{"formula": "Ga8Se7Te", "sg": "P3m1", "xc": "LDA", "electron effective mass m* [m₀]": 0.10}
{"formula": "Al2Ir3Mn3Ta3Tl", "sg": "Imm2", "xc": "r2SCAN", "remark": "doubtful", "electron effective mass m* [m₀]": 0.35}